Simulation summary

AsSCl (P3m1) by PBEsol+D3 -> bulk modulus 40 GPa
rocksalt ScN (Fm-3m), Mo on the Sc site (MoSc), substitution level 1/16 by optB88-vdW (remark: doubtful: it includes the strain energy of another functional's geometry) -> substitution energy 3.14 eV